r2SCAN+rVV10 predicts that an O DB (two Hf backbonds) + H near the a-HfO2/ML-MoS2 interface (1.5 Å into the a-HfO2 from interface 2) (remark: one site in one model; this method missed its lab check) has a O-H bond length (charge state 0) of 0.969 Å, a harmonic O-H stretch wavenumber (charge state 0) of 3687 cm-1, an anharmonic O-H stretch wavenumber (charge state 0) of 3504 cm-1, a harmonic O-D stretch wavenumber (charge state 0) of 2684 cm-1 and an anharmonic O-D stretch wavenumber (charge state 0) of 2587 cm-1.
r²SCAN gives an O vacancy with added 2 H near the interface of amorphous HfO2 on amorphous SiO2 (model 2) (0.3 Å into the amorphous HfO2 from interface 1) (remark: one site in one model; its depth differs with its charge; this method missed its lab check) a O-H bond length (charge state +2) of 0.970 Å, a harmonic O-H stretch wavenumber (charge state +2) of 3611 cm-1, an anharmonic O-H stretch wavenumber (charge state +2) of 3377 cm-1, a harmonic O-D stretch wavenumber (charge state +2) of 2629 cm-1 and an anharmonic O-D stretch wavenumber (charge state +2) of 2505 cm-1.